First-principles data

monoclinic hafnia (#14), scandium replacing hafnium (Sc_Hf), charge 0, spin 1/2, about C1 symmetry, nucleus: Hf with 7 O at 2.03 to 2.21 Å, 2.14 Å from the atom with the most spin | HSE06 (remark: a lower, rearranged state exists; the isotropic part lacks core polarization) | Hf-177 isotropic HFCC: -18.9 MHz | axial hyperfine constant b of hafnium-177 with A∥ = a + 2b: -0.80 MHz
HfZrO4 (Pc), C on O's site next to interstitial H, polar orthorhombic phase, Hf and Zr in alternate (001) planes, charge 0, spin 1/2, on the O site with 2 Hf and 1 Zr at a mean 2.11 Å, about C1 symmetry, nucleus: Hf with 6 O at 2.07 to 2.23 Å, 1 C at 2.15 Å and 1 H at 2.54 Å, 2.15 Å from the atom with the most spin | HSE06 (remark: this charge is never the stable one; the isotropic part lacks core polarization) | Hf-177 isotropic HFCC: -24.5 MHz | axial hyperfine constant b of hafnium-177 with A∥ = a + 2b: 1.37 MHz